Calculated properties

Task: estimate the GGA-PBE result for Hf2ZrC2N (P3m1, #156) (+2.4% biaxial (0001) strain at constant perpendicular cell length).
Answer: average nearest-neighbor distance ⟨d_NN⟩ 2.332 angstrom, distance from carbon to the closest atom in its first coordination shell 2.307 angstrom and largest C–ligand distance in the first coordination shell 2.378 angstrom

Task: estimate the GGA-PBE result for Fe2Co3Ni (Cm, #8) (+2.25% biaxial (100) strain at constant perpendicular cell length).
Answer: average nearest-neighbor distance ⟨d_NN⟩ 2.423 angstrom, distance from nickel to the closest atom in its first coordination shell 2.475 angstrom and largest Ni–ligand distance in the first coordination shell 2.880 angstrom

Q: What does GGA-PBE give for Co2AgCu (P-6m2, #187) (at the lattice parameters of Co2AgAl)?
A: The average nearest-neighbor distance ⟨d_NN⟩ is 2.558 angstrom and the average of the 12 shortest interatomic distances from the Cu site is 2.610 angstrom.

Task: estimate the GGA-PBEsol result for a two-dimensional crystal of hafnium disulfide.
Answer: average nearest-neighbor distance ⟨d_NN⟩ 2.530 angstrom, thickness between the outermost atoms 2.887 angstrom, a 3.598 angstrom and average of the 6 shortest interatomic distances from the Hf site 2.530 angstrom

Task: estimate the GGA-PBEsol result for HgZnSe2 (P3m1, #156) (+2% [0001] uniaxial strain, lateral dimensions fixed).
Answer: average nearest-neighbor distance ⟨d_NN⟩ 2.523 angstrom, distance from selenium to the closest atom in its first coordination shell 2.467 angstrom and largest Se–ligand distance in the first coordination shell 2.653 angstrom

Task: estimate the GGA-PBE result for a two-dimensional crystal of gallium selenide (in-plane uniaxial ε = +1.5%, ⊥ shortest lattice translation).
Answer: average nearest-neighbor distance ⟨d_NN⟩ 2.484 angstrom, thickness between the outermost atoms 4.793 angstrom, distance from selenium to the closest atom in its first coordination shell 2.497 angstrom, largest Se–ligand distance in the first coordination shell 2.510 angstrom and lateral strain ε_lat (in-plane) -0.320 %

Task: estimate the r²SCAN result for strontium bismuth tantalate (I4/mmm, #139) (-3% biaxial (001) strain at constant perpendicular cell length).
Answer: average nearest-neighbor distance ⟨d_NN⟩ 2.081 angstrom, distance from oxygen to the closest atom in its first coordination shell 1.884 angstrom and largest O–ligand distance in the first coordination shell 2.273 angstrom

Q: What does PBE+D3(BJ) give for W2MoS5Se (Cm, #8) (+2% [010] uniaxial strain, lateral dimensions fixed)?
A: The average nearest-neighbor distance ⟨d_NN⟩ is 2.415 angstrom, the distance from tungsten to the closest atom in its first coordination shell is 2.390 angstrom and the largest W–ligand distance in the first coordination shell is 2.539 angstrom.